{"compound": "VWS4", "space_group": "No. 187", "system": "P at the S position (P_S) (next to 3 W), 25% P", "method": "PBE+D3(BJ)", "density of electronic states g(E) within roughly 0.4 eV on either side of the Fermi level [states/eV per atom]": 0.628, "spin polarization around the Fermi energy [%]": -10.99, "cell spin magnetic moment [Bohr magnetons]": 0.831, "largest single-site spin moment (m_max) [Bohr magnetons]": 0.722}
{"compound": "TiMoS4", "space_group": "R3m", "system": "P substituting for S (site 2 of 4), 1 in 16", "method": "GFN1-xTB (tight binding)", "remark": "doubtful: it relaxed to a cell whose proportions differ from the given one's by over 8%", "density of electronic states g(E) within roughly 0.4 eV on either side of the Fermi level [states/eV per atom]": 0.447}